DFT results

crystal & symmetry & system & theory & calculated width of the largest electronic gap close to EF [eV] & calculated ε(lowest unoccupied) − ε(highest occupied) [eV] & experiment \\
\hline
cubic OZn & F-43m & lead at the zinc position (PbZn), site fraction 1/16 & r2SCAN+rVV10 & 1.574 & 1.574 & undoped OZn (zinc blende, F-43m): band gap 3.27 eV \\